Simulation summary

outward diffusion of O at the Ir(111) surface, the most weakly bound atom of an adsorbed layer of 10.3 O atoms/nm² (6 per cell), with the others left on the surface, from its most stable site up to 2.15 Å deep to that on the surface
functional: r2SCAN+rVV10 + harmonic transition-state theory on rescaled rev-vdW-DF2 geometries and vibrations
remark: not checked against measurements; the saddle leads to a state with a displaced host atom
log10 of the rate constant in s⁻¹ (200 °C): 8.1
log10 of the rate constant in s⁻¹ (300 °C): 9.0
log10 of the rate constant in s⁻¹ (400 °C): 9.6

pristine NiAl(110), surface Al atom (bonded to 6 Ni and 2 Al, and to Cl of the adsorbate; 0.2 Å above the adsorbate-free surface's top heavy atom; one of 2 alike) beside intact adsorbed MoO2Cl2, adsorbed at an areal density of 1.08/nm²
functional: RPBE ΔSCF on r2SCAN+rVV10 geometries
remark: its lab check passed, but had no case like this
core-level Al 2p3/2 binding-energy shift (relative to the substrate's own line): 0.43 eV

brookite TiO₂(100) (Pbca, free-standing slab, 3 cation layers), Miller indices referred to a 9.2 × 5.4 × 5.1 Å cell, clean surface
functional: r2SCAN+rVV10
remark: not checked against measurements
mean bond length of O bound to 2 cations (at the face with the higher vacuum level): 1.82 Å
mean Bader charge of O bound to 2 cations (at the face with the higher vacuum level): -1.04 e
mean bond length of O bound to 3 cations (at the face with the higher vacuum level): 1.96 Å
mean Bader charge of O bound to 3 cations (at the face with the higher vacuum level): -1.17 e

(111) face of germanium whose topmost atoms each carry a single chlorine atom, surface Ge atom (bonded to Cl and 3 Ge; 2.2 Å below the surface's top heavy atom; one of 9 alike)
functional: r2SCAN+rVV10
bond length Ge-Cl: 2.16 Å
bond length Ge-Ge: 2.44 Å

one Cr atom on free-standing pristine monolayer 1H-MoTe2, at the transition state for passing through
functional: r2SCAN+rVV10
remark: the top is a crossing of two electronic states
deformation energy of the sheet: 2.24 eV

gas-phase reaction Ru(C2H5)Cp(CO)2 + Si(OH)(NH2)3 → Ru(OSi(NH2)3)(C2H5)(CO)2 + CpH, second reactant: a molecular model of a silanol on nitride; surface modeled: silicon nitride
functional: ωB97X-D3(BJ)
remark: the new group bends back onto the metal, which a surface may not allow
Ru-O distance (new bond in the first product): 2.04 Å
Ru-O Mayer bond order (new bond in the first product): 0.54
Hirshfeld charge on the Ru in the first product: 0.40 e

Si-Si cleavage by F⁻(aq) in SiGe modeled as the SiH₂(OH)-Si(SiH₃)(GeH₃)₂ cluster, explicit solvation by 3 further H2O, 1 mol dm⁻³ etchant, by an associative mechanism
functional: PBE0-D3(BJ)/SMD//B3LYP-D4
remark: this method missed its lab check
Gibbs energy of the product complex relative to the separated reactants (25 °C): -30.0 kJ/mol

near-interface C dangling bond with three Si back-bonds at SiO₂ on both polar faces of 4H-SiC, in model 3, 0.8 Å into the 4H-SiC from interface 2, the C face, (000-1), of 4H-SiC against SiO2, total charge 0, reaction: C-H → bare C + H in a nearby bond
functional: RPBE + transition-state theory with a kT/h prefactor
remark: one path at one site in one model; the bonds that change differ from those named; the same calculation in HSE06 missed its lab check
log10 of the zero-point-corrected forward rate per second (at 125 °C): -28.5
log10 of the zero-point-corrected forward rate per second (at 400 °C): -11.4
log10 of the zero-point-corrected reverse rate per second (at 125 °C): 10.9
log10 of the zero-point-corrected reverse rate per second (at 400 °C): 11.9

polar orthorhombic (Pca21) HfO2 with Lu on 6.25% of the cation sites and compensating vacancies on 1.56% of the O sites, stress-free, one quasi-random Hf30Lu2O63 cell, single domain, axis 1 the long one and 3 along the polarization as counted from fluorite
functional: DFT-LDA
remark: not checked against measurements
piezoelectric constant d33: -2.4 pm/V
piezoelectric constant d31: -0.9 pm/V
piezoelectric constant d32: -1.9 pm/V
piezoelectric constant d15: -1.2 pm/V
piezoelectric constant d24: 7.6 pm/V
piezoelectric constant d33,f of a clamped film (along c): -3.39 pm/V

MFM capacitor at 0 V (ferroelectric: tetragonal P4mm PbTiO₃ (001), both electrodes: Pt (001)), 13 cation planes thick, ending in PbO, fcc Pt strained to fit the film, abrupt single-domain model
functional: LDA on r2SCAN+rVV10 geometries
remark: not checked against measurements
out-of-plane electric field in the film (negative if it opposes the polarization): -1.4 MV/cm

amorphous mixed oxide of indium, gallium and zinc in the atomic proportions 1:1:2, Zn atom (bonded to 4 O; 3.19 Å from the defect) at an O vacancy holding two H (charge +2; as one H on metal and a hydroxyl; the missing O was bonded to 1 In, 1 Ga and 2 Zn; nearest metals In at 2.0 Å, Zn at 2.2 Å, Zn at 2.4 Å, Ga at 2.6 Å and Zn at 3.5 Å)
functional: r2SCAN meta-GGA
remark: not checked against measurements; a learned potential made the glass; includes a lasting rearrangement of the glass; without the cell's charged background, about 0.2 eV higher per unit of positive charge; with the core hole its sign may differ
initial-state Zn 1s binding-energy shift (relative to its element's mean in the defect-free film): 0.25 eV
initial-state Zn 1s binding-energy shift (relative to the same atom without the defect): 0.01 eV

adsorbed Mo6 cluster on an α-cristobalite SiO₂(101) slab with areal densities of 2.4 nm⁻² for OSi(CH3)3 and 2.4 nm⁻² for OH, best structure from the search, no reaction with the substrate
functional: r2SCAN+rVV10
remark: this method missed its lab check; an atom lies within the surface; may include a change of the surface itself; includes the cost of raising sunken adatoms to the surface; rests on an intact structure that is metastable against reacting with the surface
binding energy per atom against isolated adatoms (positive if bound): 2.51 eV
energy to detach one atom as an isolated adatom: 3.76 eV

a-Al₂O₃ with an OH site density of 7.2 sites/nm², reaction [C5H7O2]* + Mo(cht)(CO)3 → [C5H7O2]Mo(cht)(CO)2* + CO (Mo(cht)(CO)3 = tricarbonyl(cycloheptatriene)molybdenum) at a full inhibitor layer of acetylacetone (enol) (bound by Hacac + OH* → C5H7O2* + H2O; 3.6 per nm²), less one molecule per cell,, 1.11 nm² periodic slab, gas held at 10 Pa
functional: transition-state theory on r2SCAN+rVV10
remark: not checked against measurements; a lower path may exist; from a constrained structure, not a true saddle; one patch of a glass that a learned potential made; the slab has a lower form; the top may be a constrained point on the way into the layer; with estimated vibrations
log10 of the net rate per site in s⁻¹, ignoring competing reactions (150 °C): -27.2
log10 of the net rate per site in s⁻¹, ignoring competing reactions (250 °C): -22.4
log10 of the net rate per site in s⁻¹, ignoring competing reactions (350 °C): -19.2

Cr–Pd pair (neutral atoms, isolated), lowest electronic state found, unrestricted calculation
functional: scalar-relativistic PBE0
remark: unlike r2SCAN's
net number of unpaired spins (1.4 Å apart): 2

(101) orthorhombic Ni₂Si surface in Pnma, No. 62, outer planes as cut: Si/Si/Ni/Ni at depths of 0.0/0.8/1.1/1.4 Å, axes: 5.0 × 3.7 × 7.0 Å
functional: r2SCAN+rVV10//rev-vdW-DF2
remark: not checked against measurements
work function: 4.78 eV
observed: Ni2Si (Pnma): work function = 4.94 eV

A15 Mo₃Al
functional: r2SCAN + spin-orbit coupling
remark: not checked against measurements
electron-phonon coupling constant λ: 0.333
transport electron-phonon coupling constant λ_tr: 0.343
logarithmic average phonon energy ω_log: 24.6 meV